First-principles data

An ordered monolayer of the carboxylic acid C3H6O2 (R-COOH → RCOO* + H*, R = ethyl, H* on a surface anion) on pristine α-Al2O3(0001) (molecular coverage 2.56 nm⁻², 1 per periodic cell) was studied in rev-vdW-DF2 (remark: this kind of calculation missed its lab check; such changes were mostly too negative), where its coating-induced work function change Δφ from the vacuum level shift under flat-band conditions equals -0.49 eV.
NV3Zn2 (P4132) (r2SCAN-relaxed structure) was studied in LAK + Boltzmann transport with a constant mean free path (remark: the same calculation in r2SCAN missed its lab check), where its 295 K Hall concentration (unsigned, from the mean Hall coefficient) equals 0.277 ×10²² cm⁻³ and its μ_H(295 K) per nm of mean free path equals 4.85 cm²/(V s).
Within HSE06 on r2SCAN+rVV10 geometries, polar orthorhombic (Pca21) ZrO2 with Y on 6.25% of the cation sites and compensating vacancies on 1.56% of the O sites ((111) film at -2% biaxial strain, one quasi-random Zr30Y2O63 cell, uniform polarization reversal with the polar and spacer layers swapping roles) (remark: not checked against measurements) is found to have a ferroelectric switching energy barrier of 29.9 meV per formula unit.
TiCl4 adsorbed on a full inhibitor layer of butanethiol (bound by BuSH → C4H9S* + ½ H2; 5.7 per nm²), less one molecule per cell, on clean Ru(0001) (in-plane cell area 1.57 nm²) was studied in r2SCAN+rVV10 (remark: it binds more strongly between the inhibitors; the adsorbed precursor is ionized, so this holds only at about one per cell), where its closest Cl···H contact, Cl of the molecule to H of an inhibitor equals 2.67 Å, its precursor Ti height above the top non-hydrogen atom of the undisturbed layer equals 0.6 Å and its q_Bader of the adsorbed molecule equals -0.54 e.